First-principles data

Formula & Space group & System & Functional & Remark & Result \\
\hline
Ge(100)-(2×1), with one Cl on each dimer atom & - & etch step (*Ge)2GeCl2 + H(g) → (*Ge)GeHCl2 + *Ge• (H• breaking the Ge-Ge back bond; once the site has reacted with 1 Cl2), 1.28 nm² cell & r2SCAN+rVV10 & this method missed its lab check on barriers; includes the strain of a crowded layer; no saddle was found; semilocal DFT tends to lower or remove radicals' barriers & activation barrier (from the start of the path) 0.00 eV \\
bare Ru(0001) & - & RuO4 adsorbed on a full inhibitor layer of N,N-dimethylaniline (bound by PhNMe2 → C8H10N* + ½ H2; 1.9 per nm²), less one molecule per cell,, 1.57 nm² cell & rev-vdW-DF2//r2SCAN+rVV10 & not checked against measurements & molecular adsorption energy (negative if bound) -4.16 eV \\
SiOCH, modeled as methylated amorphous SiO$_2$ with 2.8 Si-CH$_3$ and 1.4 OH per nm² & - & (tert-butylimido)tris(dimethylamido)tantalum adsorbed, slab cell with a surface area of 1.45 nm² & r2SCAN+rVV10 & one patch of a glass that a learned potential made; the slab may have a lower form & shortest distance from the molecule's Ta to the surface's O 2.17 Å; shortest distance from the molecule's N to the surface's Si 1.96 Å; elongation of the molecule's most stretched Ta-N bond on adsorption 15 %; net Bader charge of the adsorbed molecule 0.03 e \\
Si(110):H (1 H per top Si) & - & etch step (*Si)SiF3 + H2O(g) → *SiH + SiF3(OH)(g) (H2O breaking the last Si-Si back bond; once the site has reacted with 2 HF), 1.25 nm² slab model & r2SCAN+rVV10 & - & zero-point correction to the activation barrier (from the adsorbed state) 0.03 eV; zero-point correction to the transition-state energy (relative to the separated reactants) 0.06 eV; zero-point correction to the adsorption energy before reaction 0.03 eV \\
the gas-phase ion-pair formation e⁻ + P(OH) → P⁺ + OH⁻ + e⁻ & - & - & B2GP-PLYP-D3(BJ)//ωB97X-D3(BJ) & not checked against measurements & thermochemical threshold energy at 0 K 12.31 eV \\
a-InGaZnO$_4$ obtained at a quenching rate of 3 K ps⁻¹ & - & O atom (bonded to 1 In, 1 Ga and 1 Zn at 1.87 to 2.06 Å), pristine structure from quench run 3 & HSE06 on r2SCAN geometries & such values missed their lab check; a learned potential made the glass & quadrupole coupling C_Q of ¹⁷O 4.58 MHz \\
NiAl & Pm-3m & Na migration by the vacancy mechanism, on Al's site, paired with a vacancy of Al & optB86b-vdW on r2SCAN geometries & not checked against measurements; an upper bound; activation energies built on it missed their lab check & migration barrier (in all three dimensions) 1.95 eV; top of the highest hop in which the guest moves (above the lowest guest-vacancy pair) 1.06 eV \\
the fourth transition state in the aqueous cleavage of the Si-N bond of Si(NH2)(OH)2-N(SiH3)2 (a cluster model of silicon nitride) by acid hydrolysis with H3O⁺ & - & 3 further explicit waters, etchant at 1 mol/L, associative path; at this point: Si-N breaks & B3LYP-D4/C-PCM & - & Si-N distance (bond to the leaving group) 2.387 Å; magnitude of the imaginary frequency 184 cm-1 \\
polar orthorhombic (Pca21) HfO2 with Si on 6.25% of the cation sites & - & (111) film at +2% biaxial strain, one quasi-random Hf30Si2O64 cell, uniform polarization reversal through the tetragonal structure & r2SCAN+rVV10 & not checked against measurements; the polar phase is strongly distorted; the path passes a structure below both polar states; the tetragonal structure is distorted & switching barrier 8.8 meV per formula unit \\
the reaction SiFI2* → SiI2* + F* on Si/Ti-terminated C54-TiSi2(131) (axes a < b < c) & - & - & RPBE//rev-vdW-DF2 & not checked against measurements & reaction energy (each species adsorbed separately) -0.26 eV \\
amorphous In-Ga-Zn-O (In:Ga:Zn = 10:1:1) & - & metal with a share of the trapped electrons at interstitial H (charge -1; with two electrons trapped on metals) & r2SCAN ΔSCF & not checked against measurements; a learned potential made the glass; without the cell's charged background, about 0.2 eV higher per unit of positive charge; most sites may ionize in a larger cell; some sites aren't minima in HSE06; most sites include a lasting rearrangement of the glass; most sites are probably less stable than at charge +1 & core-level In 3d binding-energy shift (relative to its element's mean in the defect-free film, mean over 23 sites where that is In) -0.34 eV; core-level In 3d binding-energy shift (relative to its element's mean in the defect-free film, lowest of 23 sites where that is In) -0.90 eV; core-level In 3d binding-energy shift (relative to its element's mean in the defect-free film, highest of 23 sites where that is In) -0.08 eV; core-level In 3d binding-energy shift (relative to its element's mean in the defect-free film, mean over the 7 sites where it's bonded to 3 O) -0.43 eV; core-level In 3d binding-energy shift (relative to its element's mean in the defect-free film, mean over the 14 sites where it's bonded to 4 O) -0.28 eV \\
pair of neutral Sn and Bi atoms in vacuum & - & lowest electronic state found, classical scattering, repulsive part of the potential, vs. center-of-mass energy & scalar-relativistic LDA & not checked against measurements & momentum-transfer cross section (at 100 eV) 5.91 Å²; momentum-transfer cross section (at 300 eV) 3.94 Å²; momentum-transfer cross section (at 1000 eV) 2.31 Å²; momentum-transfer cross section (at 3000 eV) 1.29 Å² \\